First-principles data

r2SCAN meta-GGA predicts that SrAg8Al4 (I4/mmm) has a K_0 of 88 GPa. r²SCAN+U gives FeSiF6 (P-1) a K_0 of 34 GPa. r2SCAN meta-GGA gives La2IrPt3Al4 (P-4m2) a K_0 of 130 GPa. r2SCAN meta-GGA gives calcium sulphate (Pmn21) a K_0 of 61 GPa. As measured, CaSO4 (anhydrite, Cmcm) has a bulk modulus of 54 GPa. r²SCAN+rVV10 predicts that Bi8S3 (R-3m) has a K_0 of 37 GPa. r2SCAN meta-GGA gives IrSbTe (P213) a K_0 of 133 GPa. r2SCAN meta-GGA predicts that Cs3Cu20Te13 (Fm-3) has a K_0 of 54 GPa. r2SCAN meta-GGA predicts that CaPt2In7 (I4/mmm) has a K_0 of 65 GPa. r2SCAN meta-GGA gives Ba17Sr12 (R3m) a K_0 of 9 GPa. r2SCAN meta-GGA predicts that Sr2MgAg3 (Cm) has a K_0 of 39 GPa. r2SCAN meta-GGA gives Li14P2O3N6 (P-3) a K_0 of 89 GPa. r2SCAN meta-GGA predicts that PbYCuS3 (Pnma) has a K_0 of 59 GPa. r2SCAN meta-GGA predicts that Pt4CuZn5 (P4/mmm) has a K_0 of 180 GPa. r2SCAN meta-GGA predicts that LaTaN3 (Cm) has a K_0 of 133 GPa. r2SCAN meta-GGA predicts that W2Ru3Ir3 (Pm) has a K_0 of 362 GPa. r2SCAN meta-GGA predicts that Mg2Ti3VS8 (Cm) has a K_0 of 82 GPa. r2SCAN meta-GGA gives Ag2AlBSe4 (I-4) a K_0 of 68 GPa. r²SCAN+rVV10 predicts that C4H8Cl2CuN2O4 (C2/c) has a K_0 of 24 GPa. r²SCAN+rVV10 predicts that La5RuTe4 (I4/m) has a K_0 of 53 GPa. r²SCAN+rVV10 predicts that barium triselenide (P-421m) has a K_0 of 37 GPa. r2SCAN meta-GGA gives ScCuAg (P4/nmm) a K_0 of 104 GPa. r2SCAN meta-GGA predicts that LaCu2GaSi (P4/nmm) has a K_0 of 104 GPa. r²SCAN+rVV10 gives C6H12N2O8S3Zn (P21) a K_0 of 23 GPa. r2SCAN meta-GGA predicts that ScRh6Ga5 (Cmmm) has a K_0 of 201 GPa. r2SCAN meta-GGA predicts that thio-LISICON Li4GeS4 has a K_0 of 35 GPa. r2SCAN meta-GGA gives Sc3CuSe (Cmcm) a K_0 of 78 GPa. r2SCAN meta-GGA gives La2AgF8 (C2/m) a K_0 of 36 GPa. r2SCAN meta-GGA predicts that MgPt3(SO4)6 (R3) has a K_0 of 51 GPa. r2SCAN meta-GGA gives MgHgSi2P4 (I-4) a K_0 of 82 GPa. r2SCAN meta-GGA predicts that V4GeC2P (P-6m2) has a K_0 of 213 GPa. r²SCAN+rVV10 gives C7H10N2 (P21/c) a K_0 of 12 GPa. r2SCAN meta-GGA predicts that dysprosium disulfide (P4/nmm) has a K_0 of 100 GPa.